DFT results

(10-11) Al3BeHf2 surface (R-3m) by the study of adsorption in HSE06+D4 (starting from r2SCAN's structures) → OH adsorption energy (HSE06+D4) -1.60 eV, ΔE_Cl* (HSE06+D4) -2.07 eV, HSE06-D4 adsorption energy of Cl relative to that of OH -0.47 eV
Zn2CaTe3 (Cc) by r2SCAN+rVV10 → E_form -0.8 eV/atom